{"compound": "GeS", "space_group": "P6₃mc, hexagonal", "experimental value": "GeS (Pnma): formation enthalpy = -0.358 eV/atom (298 K)", "method": "rev-vdW-DF2", "formation energy [eV per atom]": -0.33}
{"compound": "Al₅AsP₃Sb", "space_group": "Cm, monoclinic", "method": "r2SCAN", "formation energy [eV per atom]": -0.59}
{"compound": "Au₄Ag₂Li₂Cd", "space_group": "C2/m, monoclinic", "method": "optPBE-vdW", "remark": "doubtful: it includes the strain energy of another functional's geometry", "formation energy [eV per atom]": -0.30}
{"compound": "Ga2Al2TeSe5", "space_group": "P1", "method": "PBEsol+D3(BJ)", "remark": "doubtful: it includes the strain energy of another functional's geometry", "formation energy [eV per atom]": -0.57}
{"compound": "Sr₂Ca₂Mg", "space_group": "I4/mmm, tetragonal", "method": "r2SCAN", "formation energy [eV per atom]": -0.01}
{"compound": "V₉Ir", "space_group": "C2/m, monoclinic", "method": "r2SCAN+rVV10", "formation energy [eV per atom]": -0.25}
{"compound": "SnGe3Pb5C", "space_group": "R3m", "method": "HSE06", "remark": "doubtful: it includes the strain energy of another functional's geometry", "formation energy [eV per atom]": 0.55}
{"compound": "Hf₃CoGe₂", "space_group": "Pnma, orthorhombic", "method": "LDA", "remark": "doubtful: it includes the strain energy of another functional's geometry", "formation energy [eV per atom]": -0.69}